Simulation summary

Ti3Mo2Tc2 (Cmcm), (170) slab / r2SCAN / work function 3.98 eV
Mg10Sb2Te7 (I-4m2) / r2SCAN+rVV10 / formation energy -0.88 eV per atom
β-SrCN2 (R-3m) / r2SCAN+rVV10 / Debye mean of the sound speeds 1.52 km/s / highest sound speed in any direction 7.02 km/s / lowest sound speed in any direction 0.54 km/s / acoustic impedance of a polycrystal 15.6 MRayl / least lattice thermal conductivity at 300 K by Cahill's model 0.66 W/(m K)
BaHfSe3 (Pnma) / r2SCAN+rVV10 / density 6.64 g/cm³ / energy above competing phases 28 meV/atom / cohesive energy 5.32 eV/atom
WTeS (Cmc21) / r2SCAN+rVV10 / formation energy -0.48 eV per atom
PdZn15Sn16As8P24 (P1) / r2SCANh / density 4.83 g/cm³ / energy above competing phases 29 meV/atom
FeSi-type RuSi (P213), H_{i} / r2SCAN / binding energy of one added H atom -0.90 eV / volume that one added H atom takes up 3.0 Å³ / change of the cell's net moment with one H atom added 1 μB
Al2CS (Pna21) / r2SCAN+rVV10 / shear modulus 73 GPa / Young's modulus 183 GPa